α-Al2O3 [R-3c], N on O's site next to a vacancy of O, charge 0, spin 1/2, about C1 symmetry, nucleus: O with 4 Al at 1.85 to 1.97 Å, 3.26 Å from the atom with the most spin | DD-PBE0 on HSE06 geometries | isotropic ¹⁷O hyperfine coupling a -14.4 MHz | axial ¹⁷O hyperfine coupling b (A∥ = a + 2b) -2.98 MHz | quadrupole coupling eQVzz/h of ¹⁷O 2.27 MHz | net spin on the atom (in its Voronoi cell) 0.022 electrons
alpha-quartz SiO2 [P3221], C on Si's site next to Ge on Si's site, charge -1, spin 1/2, about C1 symmetry, nucleus: O with 1 C at 1.32 Å and 1 Ge at 2.00 Å, 2.0 Å from the atom with the most spin | HSE (remark: this charge is never the stable one) | isotropic ¹⁷O hyperfine coupling a -140 MHz | axial ¹⁷O hyperfine coupling b (A∥ = a + 2b) -32.4 MHz | quadrupole coupling eQVzz/h of ¹⁷O -9.16 MHz | field-gradient asymmetry η 0.57 | net spin on the atom (in its Voronoi cell) 0.186 electrons | net s spin on the atom (in its PAW sphere) 0.016 electrons
monoclinic hafnium oxide [No. 14], H–Al defect pair (H_i–Al_Hf), charge +1, spin 1/2, about C1 symmetry, nucleus: O with 1 Al at 1.99 Å and 3 Hf at 2.21 to 2.61 Å, 2.47 Å from the atom with the most spin | HSE (remark: a lower, rearranged state exists) | isotropic ¹⁷O hyperfine coupling a -21.4 MHz | axial ¹⁷O hyperfine coupling b (A∥ = a + 2b) -19.2 MHz | quadrupole coupling eQVzz/h of ¹⁷O -2.26 MHz | field-gradient asymmetry η 0.86 | net spin on the atom (in its Voronoi cell) 0.114 electrons | net s spin on the atom (in its PAW sphere) 0.004 electrons
IGZO (InGaZnO4) [No. 10], Ag substituting for Ga, Ga and Zn ordered in rows, charge +1, spin 1/2, about Cs symmetry, nucleus: O with 1 Ag at 1.97 Å and 3 In at 2.23 to 2.37 Å, 3.09 Å from the atom with the most spin | PBEsol on HSE06 geometries | isotropic ¹⁷O hyperfine coupling a -2.10 MHz | axial ¹⁷O hyperfine coupling b (A∥ = a + 2b) -3.90 MHz | quadrupole coupling eQVzz/h of ¹⁷O -7.14 MHz | net spin on the atom (in its Voronoi cell) 0.015 electrons
HfSiO4 [I41/amd], vacancy of Hf next to a vacancy of O, charge -3, spin 1/2, about Cs symmetry, nucleus: O with 1 Si at 1.63 Å and 2 Hf at 2.12 to 2.29 Å, 3.31 Å from the atom with the most spin, mean of 2 alike | r2SCAN on HSE06 geometries (remark: in a test radical the isotropic part was over 25% off the all-electron value) | isotropic ¹⁷O hyperfine coupling a -3.49 MHz | axial ¹⁷O hyperfine coupling b (A∥ = a + 2b) -1.46 MHz
wurtzite zinc oxide [No. 186], Mn substituting for Zn, charge +2, spin 3/2, about Cs symmetry, nucleus: O with 1 Mn at 1.82 Å and 3 Zn at 2.04 to 2.12 Å, 1.82 Å from the atom with the most spin, mean of 2 alike | DD-PBE0 on HSE06 geometries | isotropic ¹⁷O hyperfine coupling a -12.1 MHz | axial ¹⁷O hyperfine coupling b (A∥ = a + 2b) -4.53 MHz | quadrupole coupling eQVzz/h of ¹⁷O -2.07 MHz | net spin on the atom (in its Voronoi cell) 0.065 electrons
B1 magnesium oxide, Mg monovacancy, charge +2, spin 2, about D4h symmetry, nucleus: O with 5 Mg at 2.07 to 2.10 Å, 3.0 Å from the atom with the most spin, mean of 2 alike | r2SCAN on HSE06 geometries (remark: HSE06, which gave the structure, may spread the hole too far; in a test radical the isotropic part was over 25% off the all-electron value) | isotropic ¹⁷O hyperfine coupling a -8.97 MHz | axial ¹⁷O hyperfine coupling b (A∥ = a + 2b) -7.23 MHz